{"compound": "GeO2/Ge(111) stack", "system": "Ge atom (bonded to 3 Ge at 2.48 to 2.50 Å; 0.0 Å from the defect's centre; 0.5 Å into the Ge from the interface) at a Ge dangling bond (backed by three Ge) (charge -1; 0.5 Å into the Ge from the interface) in a stack", "method": "HSE06 ΔSCF", "remark": "atoms' shifts narrowly missed their lab check; one small model of the interface", "Ge 2p binding energy shift with respect to the same atom without the defect [eV]": -1.06}